Compound & System & Functional & Remark & Ionization energy [eV] \\
\hline
Sb2Se2Te & two-dimensional crystal & DFT-PBE & doubtful & 5.03 \\
MoSeTe & sheet & DFT-r2SCAN & doubtful & 4.90 \\
SnSSe & two-dimensional crystal & HSE03 & doubtful & 6.24 \\
PtSe2 & sheet, -0.5% uniaxial strain in its plane, at right angles to a shortest lattice vector & DFT-PBEsol & - & 5.68 \\
GaS & two-dimensional crystal, lattice fixed to that of GaSe & r2SCAN+D3(BJ) & - & 6.29 \\
SnSe & two-dimensional crystal, +1.2% in-plane biaxial strain & DFT-PBE & - & 4.51 \\
BiSbSe2Te & sheet, +4% uniaxial strain along a shortest lattice vector & r2SCAN+D3(BJ) & - & 5.82 \\
WSSe & two-dimensional crystal & DFT-HSE06 & doubtful & 6.13 \\
GeBi2S2Te2 & sheet & DFT (LDA) & - & 5.32 \\
Nb2MoS5Se & two-dimensional crystal & WC & doubtful & 5.99 \\
InBr & two-dimensional crystal & DFT-PBEsol & - & 4.97 \\
WTe2 & two-dimensional crystal & rSCAN & - & 4.91 \\
BiSbTe3 & two-dimensional crystal, +1.6% in-plane biaxial strain & DFT (LDA) & - & 5.43 \\
PtPdS4 & two-dimensional crystal, +1.5% in-plane biaxial strain & DFT-PBE & - & 6.25 \\
GeBi2Te4 & sheet, -1% uniaxial strain along a shortest lattice vector & DFT-PBEsol & - & 5.10 \\
Zn3NiBr8 & two-dimensional crystal & DFT-r2SCAN & - & 7.09 \\